First-principles data

hexagonal Al3Ir (P6_3/mmc, hexagonal), Hg_Al center (3-fold site), 4.17% Hg substitution; DFT-PBEsol; electronic density of states near the Fermi level (within about 0.4 eV): 0.220 states/eV per atom
monoclinic Ga6PdRu5 (C2/m, monoclinic); DFT-r2SCAN; lattice constant a: 7.369 Å; b-axis length: 12.74 Å; lattice parameter c: 4.248 Å
monoclinic ordered Sn0.125Si0.875C (C2, monoclinic), neutral C_i center, supercell of 48 atoms; DFT-r2SCAN; largest atomic shift in the host crystal: 0.575 Å
trigonal ordered Hf0.25Zr0.75S1.75Se0.25 (P3m1, trigonal), neutral V_S center (site 1 of 7), 36-atom cell, chemical potentials of the pure elements; rev-vdW-DF2; formation energy: 3.58 eV
Rh3CuGa4 (I4/mmm), (100) surface, 4.0 Å film; DFT-HSE06; electronic density of states near the Fermi level (within about 0.2 eV): 0.349 states/eV per atom
rhombohedral BaB2GeO6 (R-3, rhombohedral), P_O center, 1/24 substitution; DFT-HSE06; lattice constant a: 4.899 Å; lattice parameter c: 17.71 Å; ⟨dNN⟩ at the dopant site: 1.885 Å; relative variation of the volume per atom: 3.916 %
hexagonal HfSc2B6(10-10) slab (P6/mmm, hexagonal), slab thickness = 18.8 Å; mBEEF; work function Φ: 3.85 eV
LaCu6In6 (C2/m), Pb substituting for In (site 2 of 3), 1 in 12; r2SCAN+rVV10; substitution energy E_sub: 0.74 eV
trigonal Al2WTa5C4 (P-3m1, trigonal), neutral V_Ta center (site 3 of 3), 48-atom cell, chemical potentials of the pure elements; DFT-HSE06 (remark: doubtful: it includes the strain energy of another functional's geometry); formation energy: 5.28 eV
trigonal NbHfVC3(11-20) slab (P3m1, trigonal), slab thickness = 6.2 Å; MACE-MPA-0 (machine-learned potential); surface energy σ: 2.50 J/m^2
orthorhombic PdLaAs (Cmcm, orthorhombic); SevenNet-0 (machine-learned potential); cell volume per atom: 22.7 Å³/atom
monoclinic MoV2Se6 (C2/m, monoclinic), two-dimensional structure, 2-layer stack; r2SCAN+D3(BJ); mean nearest-neighbour distance: 2.429 Å; geometric thickness (center to center of the outermost atoms): 9.771 Å; average layer spacing d_avg: 6.343 Å